| compound | case | theory | remark | ε(+1/0) − E_VBM (monolayer MoS2) [eV] | transition level below conduction band of monolayer MoS2 (+1/0) [eV] | defect level (+1/0) above E_V of a-Al2O3 [eV] | separation between the amorphous Al2O3 conduction-band edge and the +1/0 trap level, E_C − E_t [eV] |
|---|---|---|---|---|---|---|---|
| S vacancy near the interface between amorphous Al2O3 and monolayer MoS2, Al2O3 on top | 1.5 Å from interface 2 on the monolayer MoS2 side, 3-fold Mo-coordinated site | HSE06+D3(BJ) | one site in one model; this method missed its lab check | 0.13 | 1.99 | 1.26 | 4.18 |